At the DFT-PBEsol level, a neutral Al vacancy (8-fold site) in Ru2CuAl3 in P4/nmm (24-atom cell, from the pure elements) shows a defect formation energy of 2.42 eV.
According to DFT (LDA), the (11-20) surface of CrIr in P-6m2 (4.0 Å film) (remark: doubtful: the result may owe much to the strain of another method's geometry) has a net moment of 0.88 μB per atom.
According to DFT-PBEsol, LiZnCdGaSe4 in I-4 has a bulk modulus of 48 GPa.
According to DFT-r2SCAN, Hf2CS in R3m has a density of states within about 0.4 eV of the Fermi level of 0.141 states/eV per atom.